First-principles data

orthorhombic Hf0.5Zr0.5O2(100) on amorphous SiO2, Hf atom (bonded to 5 O at 1.97 to 2.24 Å and 1 N at 2.16 Å; bonded to the added N; 1.5 Å into the orthorhombic Hf0.5Zr0.5O2 from the interface) at an O vacancy with added N (charge +3; spin moment 2 μB; 0.1 Å into the orthorhombic Hf0.5Zr0.5O2 from the interface) in a stack by HSE06 ΔSCF (remark: atoms' shifts narrowly missed their lab check; one small model of the interface; the alloy is an ordered stand-in; the mean of any spin-split line; includes a wider rearrangement of the stack; atoms move off their sites; the frozen core made Hf's shifts 21% too large in test molecules) -> change in the same atom's Hf 4f binding energy on introducing the defect 0.85 eV
reconstructed clean monoclinic HfO₂(001) after O → 2 F replacement at a density of 8.5 per nm², recoil ejection of F from the surface, single trajectory, F bonded to 3 Hf atoms of the slab and 2.54 Å lower than the highest atom, given 16.88 eV of kinetic energy along the outward normal, 1.06 nm² supercell, T = 0 K by r2SCAN molecular dynamics -> elevation of F relative to its starting height at an elapsed time of 45.11 fs 3.51 angstrom, elevation of F relative to its starting height at an elapsed time of 58.26 fs 4.03 angstrom, elevation of F relative to its starting height at an elapsed time of 72.76 fs 4.54 angstrom, elevation of F relative to its starting height at an elapsed time of 88.09 fs 5.05 angstrom
HCHO on C₆H₆/Mo(110) at a precoverage of 1.7 C₆H₆/nm², A = 1.75 nm² by r2SCAN+rVV10//rev-vdW-DF2 (remark: the same calculation in rev-vdW-DF2 missed its lab check on clean surfaces; the clean surface's cell may differ in width) -> change in E_ads with respect to the pristine surface (positive = less strongly bound) 0.00 eV
pristine GaN(101̄0), F atom (in F5W; bonded to W, and to Ga of the surface) of the adsorbed product of the step WF6 → WF5* + F*, at a coverage of 1.01/nm² by r2SCAN ΔSCF on r2SCAN+rVV10 geometries (remark: not checked against measurements; the product may have lower forms) -> E_B(F 1s) − E_B(F 1s, F bonded to W in WF₆ gas) -2.54 eV, initial-state term of ΔE_B(F 1s) relative to F attached to W in WF₆ gas -0.91 eV, final-state contribution to the F 1s core-level shift relative to F bonded to W in gas-phase WF₆ -1.63 eV
insertion channel of the gas-phase GeH₂ + SiH₂I₂ reaction leading to GeH₃SiHI₂ by PW6B95-D3(BJ)//ωB97X-D3(BJ) -> H(products) − H(reactants) at 298 K -180.2 kJ/mol
α-cristobalite SiO₂(101) slab bearing 4.9 single silanols (≡Si-OH) per square nanometer of surface, band of the Si-O stretch of OH bonded to Hf and Si (one mode per cell) at the reacting site before the step O-HfCl3* + iPrOH → O-HfCl2(OiPr)* + HCl (earlier: HfCl4 binds at O-H and loses Cl as HCl), simulation cell of 1.6 nm² by rev-vdW-DF2 (remark: such values missed their lab check in r2SCAN+rVV10; less sure, as it couples to atoms that were held) -> harmonic wavenumber 800 cm⁻¹
clean AlN(101̄0), ordered monolayer of the thiol C4H10S (R-SH → RS* + H*, R = butyl, H* on a surface anion), coverage 3.24 molecules nm⁻², 1 per surface cell by rev-vdW-DF2 (remark: this kind of calculation missed its lab check; such changes were mostly too negative) -> ΔΦ (vacuum level shift, no band bending) -0.93 eV
HfZrO₄ (space group Pc), substitutional chromium impurity at the hafnium site (Cr_Hf), μ_tot(q = -1) = 3 μB, μ_tot(q = -2) = 4 μB by HSE06 hybrid DFT (remark: the host also self-traps holes; such energies were too low in their lab check) -> E_em^vert (h⁺ capture, initial q = -2) 2.76 eV
β-Si3N4(0001) with 6.0 NH2 and 6.0 NH per nm², N atom (in C4H13N2Si; bonded to 2 C and Si) of the adsorbed product of the step N-SiH2(NEt2)* + NH2 → N-SiH(NH2)(NEt2)* + H (earlier: SiH2(NEt2)2 binds at N-H and loses NEt2 as HNEt2), coverage 0.67 per nm² by r2SCAN ΔSCF on r2SCAN+rVV10 geometries (remark: its lab check passed, but had no case like this; the product may have lower forms) -> BE(N 1s) relative to E_vac of the surface prior to adsorption (single-line experimental calibration) 402.50 eV, binding energy offset of the nitrogen 1s photoemission peak from the substrate's own peak 2.08 eV, initial-state N 1s chemical shift referenced to the substrate signal 1.36 eV, ΔBE_final(N 1s) vs. substrate peak 0.72 eV
HfF₄(1̄11), reaction Hf* + 4 F* + 2 Si(CH3)3(OCH3)(g) → Hf vacancy + HfF2(OCH3)2(g) + 2 SiF(CH3)3(g) at a top Hf atom (originally bonded to 6 F), cell area 1.78 nm² by ωB97M-V//r2SCAN+rVV10 (remark: r2SCAN+rVV10 missed its lab check on which materials etch) -> overall reaction energy per atom removed 2.67 eV
gas-phase dissociative electron attachment e⁻ + IrMe(CO)3 → IrMe(CO)2⁻ + CO by CCSD(T)//ωB97X-D3(BJ) (remark: not checked against measurements) -> 0 K thermochemical limit for the reaction 0.10 eV
intermediate in the aqueous cleavage of the Si-N bond of Si(OPO(OH)2)(OH)2-NHSiH3 (a cluster model of nitride in phosphoric acid) by HF with HCl, 3 further explicit waters, etchant at 1 mol/L, its parts already together, associative path; at this point: adduct by B3LYP-D4/C-PCM -> Si–N(leaving group) distance 1.958 angstrom, internuclear separation R(Si–F) of the new bond 1.689 angstrom, bond angle between the newly attached and departing groups 179 deg